DFT results

crystal & space group & system & theory & remark & result \\
\hline
osmium & P6_3/mmc & freestanding 0.65-nm-thick (0001)-oriented thin film, slab of 3 atomic layers, ordered H adlayer (7.7 atoms/nm²) on the top surface & r2SCAN & this method missed its lab check on elements' work functions & WF (avg. of top and bottom faces) 5.20 eV \\
hydrogen-covered silicon (001)-2×1 surface containing rebonded SB steps & - & reaction SiH3(g) + H* → SiH4(g) (abstraction by a radical) at a surface Si atom that is rebonded to a step, A = 4.73 nm² per surface cell & transition-state theory on r2SCAN+rVV10 & this method missed its lab check on barriers; a barrierless path may exist; the surface has already gained unpaired spins & common logarithm of the rate constant in s⁻¹ for the adsorbed reactant to cross the barrier at 400 °C 11.2; common logarithm of the rate constant in s⁻¹ for the adsorbed reactant to cross the barrier at 600 °C 12.1 \\
H2* → 2 H* on NH-precovered Ir(111) (7.8 NH/nm²) & - & in-plane cell area 1.03 nm² & harmonic transition-state theory on RPBE//rev-vdW-DF2 & the layer rearranges into a lower form than its reference; the layer has a lower arrangement that the search missed; the barrier may be too high, as the path starts above the reactants' lowest state; counts from the reactant's rearranged layer; the top may be too high, as its layer is in a higher form than the reactant's; the saddle is mainly another motion than the bond's breaking & log10 of the forward rate constant in s⁻¹ at 200 °C 6.4; log10 of the forward rate constant in s⁻¹ at 300 °C 7.5; log10 of the forward rate constant in s⁻¹ at 400 °C 8.2 \\
wurtzite AlN & P63mc & O on N's site next to Ti on Al's site, charge -1, spin 3/2, about C1 symmetry, nucleus: Al with 3 N at 1.90 to 1.95 Å and 1 O at 1.91 Å, 2.85 Å from the atom with the most spin & PBEsol on HSE06 geometries & the isotropic part lacks core polarization & ²⁷Al isotropic hyperfine coupling constant 40.2 MHz; ²⁷Al anisotropic hyperfine constant b (A∥ = a + 2b) 4.81 MHz \\
amorphous InGaZnO4 surface model (OH coverage = 6.9 nm⁻²) & - & band of the antisymmetric Si-Cl stretch of Cl bonded to Si (2 modes per cell) at the reacting site after the step O-Si(SiCl3)Cl2* + H2O → O-Si(SiCl3)Cl(OH)* + HCl (earlier: Si2Cl6 binds at O-H and loses Cl as HCl; SiCl3 = trichlorosilyl), in-plane cell area of 1.2 nm² & r2SCAN+rVV10 & not checked against measurements; one small patch, and a learned potential made the glass; the product may have lower forms & absolute IR intensity A per cell (E-field perpendicular to the surface) 49 km/mol \\
OH-terminated α-cristobalite SiO2(101), 4.9 single SiOH/nm² & - & reaction O-Mn(EtCp)* + N2H4 → O-Mn(NHNH2)* + EtCpH (co-reactant's ligand exchange; following O-H* + Mn(EtCp)2 → O-Mn(EtCp)* + EtCpH; the grafted Mn is bonded to one O and one OH of the surface), A = 1.63 nm² per surface cell & r2SCAN+rVV10 & not checked against measurements & adsorption energy before reaction, E(adsorbed) − E(separated) -0.99 eV; energy of reaction between isolated reactants and isolated products 0.78 eV; reaction energy ΔE, separated reactants → adsorbed products (before desorption) -0.20 eV; product desorption energy 0.97 eV \\
Al2SbAs & P-4m2 & O_i center, alloy with ordered site occupancies & DD-RSH-CAM & - & shortest O–Al separation, defect charge +1 1.80 Å; shortest O–Al separation, defect charge 0 1.79 Å; shortest O–Al separation, defect charge -1 1.82 Å; shortest O–Al separation, defect charge -2 1.99 Å \\
amorphous 2:1:3 indium-gallium-zinc oxide & - & O atom (bonded to 1 In and 2 Ga; 3.41 Å from the defect) at an O vacancy holding one H (charge -1; as H on metal; the missing O was bonded to 2 In and 1 Ga; nearest metals In at 1.9 Å, Ga at 1.9 Å, In at 2.4 Å, Zn at 2.6 Å and Zn at 3.3 Å) & r2SCAN & such values missed their lab check; a learned potential made the glass; it may ionize in a larger cell; metals trap two of the electrons, and in HSE06 such forms are almost never as stable as charge +1 & ¹⁷O quadrupolar coupling constant C_Q 3.62 MHz; asymmetry parameter of the nuclear quadrupole interaction 0.53 \\
gallium monoarsenide & - & Ga_As–V_As center, charge +2, spin 1/2, about Cs symmetry, nucleus: Ga with 3 As at 2.43 to 2.47 Å and 1 Ga at 2.46 Å, 2.46 Å from the atom with the most spin, mean of 2 alike & HSE06 & probably depends on the cell's size; the isotropic part lacks core polarization & isotropic hf interaction constant a of ⁶⁹Ga 273 MHz; ⁶⁹Ga anisotropic hyperfine parameter b (A∥ = a + 2b) 44.3 MHz \\
bare NiSi(010), in the setting Pnma, whose b is the shortest axis & - & surface Si atom (bonded to 4 Ni and Si, and to S of the adsorbate; level with the adsorbate-free surface's top heavy atom) beside reacted BuSH (split into C4H9S (on Si) and H (on Si)), coverage 0.89 per nm² & RPBE ΔSCF on r2SCAN+rVV10 geometries & its lab check passed, but had no case like this; the thin slab distorts; the surface is metastable, as it has a lower form; other products may be lower & Si 2p3/2 core-level binding energy (CLBE, Fermi-level reference, aligned to one measured peak) 99.65 eV; ΔE_B(Si 2p3/2) relative to the substrate line -0.03 eV \\
clean (110) facet of GaP & - & etch step *Ga + *PH2 + HF(g) → *Ga-F + PH3(g) (HF turning PH2 into PH3; once the site has reacted with 2 HF), simulation cell of 1.25 nm² & rev-vdW-DF2//r2SCAN+rVV10 & not checked against measurements & E_ads = E(surface + reactant) − E(surface) − E(reactant) -0.60 eV; E(separated products) − E(separated reactants) 0.36 eV; overall reaction energy at the best site identified (reactants and products both separated) 0.14 eV; energy of the adsorbed products relative to the separated reactants -0.56 eV \\
the reaction Si2H6* + F* → SiH3SiH2* + HF* on Si-terminated C54-TiSi2(111) precovered with 15.4 F per nm² & - & 1.36 nm² cell & r2SCAN+rVV10//rev-vdW-DF2 & the same calculation in rev-vdW-DF2 missed its lab check on clean surfaces' barriers; the surface itself rearranges; the layer rearranges into a lower form than its reference; it may split as it lands; an adsorbed state may be short-lived; the layer has a lower arrangement that the search missed; may include a further rebuilding of the surface & E_a relative to separately adsorbed reactants 2.35 eV \\
amorphous 5:1:6 indium-gallium-zinc oxide & - & hydroxyl's O at interstitial H (charge +1) & LAK on r2SCAN geometries & such values missed their lab check; a learned potential made the glass; some sites aren't minima in HSE06; some sites include a lasting rearrangement of the glass & ¹⁷O C_Q magnitude (mean of the 8 sites with 1 In and 2 Zn neighbors) 5.17 MHz \\
zinc telluride & - & V_Zn–V_Zn center, lowest formation energy configuration for each q & HSE06 & the pair may not be bound; not checked against measurements & transition level ε(−2/−3) measured from the VBM 1.20 eV; dε(-2/-3)/dP, referenced to the VBM -57 meV/GPa; pressure coefficient of E_C − ε(-2/-3) 167 meV/GPa \\
layered hexagonal (held flat) Zn0.67Mg0.33O with Ce on 4.17% of the cation sites and compensating vacancies on 4.17% of the cation sites & - & stress-free, one quasi-random Zn28Mg16Ce2O48 cell & PBEsol & not checked against measurements & energy relative to the wurtzite phase 35.3 meV per formula unit \\
MgO & Fm-3m & Au on Mg's site, net spin 0 μB at charge +3 and 1 μB at charge +2 & HSE06 & such values missed their lab check & emission bandwidth at 0 K for electron capture by a center of charge +3 0.82 eV \\
beta-gallium sesquioxide & C2/m & Fe_Ga–Ge_Ga center, lowest formation energy configuration for each q & r2SCAN & the pair may not be bound; not checked against measurements & transition level ε(+2/+1) measured from the VBM 0.22 eV; dε(+2/+1)/dP, referenced to the VBM 16 meV/GPa; pressure coefficient of E_C − ε(+2/+1) 29 meV/GPa \\
β-Si3N4 & P63/m & B on Si's site next to Si on N's site, charge +1, spin 1/2, on the N site with 3 Si at a mean 1.73 Å, about C1 symmetry, nucleus: Si with 1 N at 1.94 Å, 1 B at 2.17 Å and 2 Si at 2.21 Å, part of the defect and with the most spin & r2SCAN on HSE06 geometries & - & spin density integrated over the atom's Voronoi cell 0.346 electrons \\
bond-breaking step that turns adsorbed CO2 into adsorbed CO plus oxygen adatom on Hf/N-terminated HfN(100) & - & - & RPBE//rev-vdW-DF2 & not checked against measurements & ΔE_r (each adsorbed species calculated separately) -0.23 eV \\
gas-phase reaction CH2CCHCHCHCCH → CH2CCCHCHCCH + H & - & - & ωB97M(2)//PBE0-D3(BJ) & not checked against measurements & Δ_rH(298 K) 361.7 kJ/mol \\
Pca2₁ ZrO2 with 6.25% La on cation sites, compensated by vacancies on 1.56% of O sites & - & (111) film with ε_xx = ε_yy = 0% in the film plane, one Zr30La2O63 SQS supercell, homogeneous reversal via space group Pbcm, O atoms traversing the cation planes & LDA & the same calculation in r2SCAN+rVV10 missed its lab check; real films switch at far lower fields & intrinsic coercive field for forward switching, from the steepest slope of the energy path 16.0 MV/cm; intrinsic switching field from the maximum slope of the energy path, backward 14.8 MV/cm \\
gas-phase reaction WCl4F + HF → WCl3F2 + HCl & - & - & ωB97X-D3(BJ) & - & 298 K reaction entropy at 1 bar 2.8 J/(mol K); vibrational zero-point term in Δ_rH -3.9 kJ/mol \\
the reaction HCHO* → HCO* + H* on Rh(111) precovered with 9.9 CO per nm² & - & 1.01 nm² cell & optB88-vdW//rev-vdW-DF2 & the same calculation in rev-vdW-DF2 missed its lab check on clean surfaces' barriers; the barrier may be too high, as the path starts above the reactants' lowest state & E_a from the adsorbed reactant 0.69 eV; reverse E_a relative to isolated adsorbed products 0.84 eV; transition-state destabilisation relative to the clean surface, both energies referenced to the gas (positive = less stable) 0.73 eV \\
bilayer of α-In2Se3-type Al2Te3 (fourfold side up) on α-In2Se3-type Al2Te3 (fourfold side down) in AbBcA CaBbC stacking & - & stacking order: bottom → top, anions: uppercase & r2SCAN+rVV10 & not checked against measurements & VBM energy at 0.30 of the Γ→M path referenced to the vacuum level above -4.395 eV; layer 1 character of the valence-band maximum (bottom layer = 1) 50 %; layer 2 character of the valence-band maximum (bottom layer = 1) 50 %; conduction band minimum at M relative to the top vacuum level -3.394 eV; share of the CBM partial charge density in layer 1 from the bottom 50 %; share of the CBM partial charge density in layer 2 from the bottom 50 % \\
Al on Zr's site near the interface of amorphous ZrO2 on amorphous Al2O3 & - & 2.7 Å into the amorphous ZrO2 from interface 1, at a site bonded to 8 O & r2SCAN & one site in one model; shallow levels aren't counted; includes a wider rearrangement of the stack & thermodynamically stable charge state with E_F at the valence band maximum of amorphous ZrO2 1 e; q(E_F = E_CBM), a-ZrO2 -1 e \\
zincblende SiGe & F-43m & Cr_Si center, an ordered alloy, charge -1, spin 3/2, about C3v symmetry, nucleus: Ge with 3 Si at 2.37 to 2.40 Å and 1 Cr at 2.46 Å, 2.46 Å from the atom with the most spin, mean of 3 alike & r2SCAN on HSE06 geometries & may be spin-contaminated & spin density integrated over the atom's Voronoi cell -0.107 electrons \\
amorphous In-Zn oxide (In:Zn = 1:3) & - & Zn atom (bonded to 4 O; 2.87 Å from the defect) at interstitial H (charge +1; as a hydroxyl; nearest metals Zn at 2.2 Å, Zn at 2.5 Å, In at 2.7 Å, In at 2.8 Å and Zn at 2.8 Å) & HSE06 on r2SCAN geometries & such values missed their lab check; a learned potential made the glass & ⁶⁷Zn NQCC (C_Q) -18.7 MHz \\
anatase (titanium(IV) oxide) & - & Sc_Ti center, 0 charge state, S = 1/2, near-C2v symmetry & r2SCAN on HSE06 geometries & a lower, rearranged state exists & total spin-up minus spin-down population of the O atoms 1.06 electrons; total spin-up minus spin-down population of the Sc atoms -0.01 electrons; total spin-up minus spin-down population of the Ti atoms -0.06 electrons \\
α-Al2O3 & R-3c & interstitial Rh, charge +2, spin 1/2, about Ci symmetry, nucleus: Rh with 6 O at 2.01 to 2.16 Å and 2 Al at 2.27 to 2.28 Å, part of the defect and with the most spin & HSE06 & transition-metal guests' couplings missed their lab check; the orbital term is left out, and may be large & principal component of the ¹⁰³Rh A tensor smallest in absolute value -7.18 MHz; second-largest-magnitude principal value of the ¹⁰³Rh hyperfine tensor 64.6 MHz; principal component of the ¹⁰³Rh A tensor largest in absolute value 71.2 MHz; A_iso,cp(¹⁰³Rh) 15.5 MHz \\
WCl5(tetrahydrofuran) → WCl5 + tetrahydrofuran, isolated molecules & - & thf: tetrahydrofuran & ωB97M-V//ωB97X-D3(BJ) & not checked against measurements & BDE at 0 K 1.10 eV \\
gas-phase reaction Sc(CH3O)Br2 + CH3OH → Sc(CH3O)2Br + HBr & - & - & ωB97X-D3(BJ) & - & length of the newly formed Sc–O bond in the first product 1.85 Å; Sc-O Mayer BO (bond formed, product 1) 0.95; first product's Hirshfeld charge on scandium 0.76 e; length of the newly formed H–Br bond in the second product 1.42 Å; MBO of the newly formed H–Br bond in product 2 0.99 \\
amorphous InGaZnO4 capped with amorphous SiO2 (model no. 2) & - & O atom (bonded to 2 Zn at 1.88 Å and 1 In at 2.09 Å; 2.9 Å from the defect's centre; 1.2 Å into the amorphous InGaZnO4 from the interface) at an O vacancy with added H (charge +1; 0.1 Å into the amorphous SiO2 from the interface) in a stack & PBEsol ΔSCF on HSE06 geometries & atoms' shifts narrowly missed their lab check; one small model of the interface; includes a wider rearrangement of the stack & change in the same atom's O 1s binding energy on introducing the defect 0.23 eV; O 1s core-level shift in the initial-state approximation, with respect to the same atom in the absence of the defect 0.26 eV; contribution of final-state screening to the oxygen 1s XPS shift compared with the same atom without the defect -0.03 eV \\